DFT results

Q: What does r²SCAN+U give for rhombohedral K$_{2}$V$_{3}$MoF$_{12}$ in R$\bar{3}$m, #166?
A: The formation energy is -3.03 eV/atom.

Q: What does HSE06 give for monoclinic LiCr$_{2}$Se$_{4}$ in P2/m, #10?
A: The theoretical band gap is 0.00 eV.